otherwise H-passivated (110) surface of Si, band of the Si-Cl stretch of Cl bonded to Si (one mode per cell) at the reacting site after the step SiH2Cl2(g) → SiH2Cl* + Cl* (at two bonded surface atoms (bare Ge and bare Ge)), 1.3 nm² cell by r²SCAN+rVV10 (remark: the product may have lower forms) → mean length of the stretching bonds 2.060 Å, Cartesian force constant between the bond's two atoms (along the bond) 14.6 eV/Å²
OH-terminated α-cristobalite SiO$_2$(101) with 4.9 single Si-OH groups per nm², band of the antisymmetric Hf-Cl stretch of Cl bonded to Hf (mixed with the torsion of OH bonded to Si; one mode per cell) at the reacting site before the step O-HfCl3* + N2H4 → O-HfCl2(NHNH2)* + HCl (earlier: HfCl4 binds at O-H and loses Cl as HCl), 1.6 nm² cell by rev-vdW-DF2 → mean length of the stretching bonds 2.375 Å